CH2CCHC adsorbed on RuAl(110) exposing both Al and Ru atoms was studied in rev-vdW-DF2, where its shortest C-Ru distance (adsorbate C, surface Ru) equals 2.02 Å, its shortest C-Al distance (adsorbate C, surface Al) equals 2.09 Å, its largest C-C bond length inside the adsorbate equals 1.43 Å and its d_max(C-H) within the adsorbate equals 1.10 Å.
CH3NC(CH3)NCH2 on Ru(10-15) with 3.0 preadsorbed O atoms per nm² (1.35 nm² cell) was studied in rev-vdW-DF2, where its shortest C-Ru distance (adsorbate C, surface Ru) equals 2.13 Å, its shortest N-Ru distance (adsorbate N, surface Ru) equals 2.03 Å, its d_max(C-N) within the adsorbate equals 1.47 Å and its C–C bond length in the adsorbate equals 1.52 Å.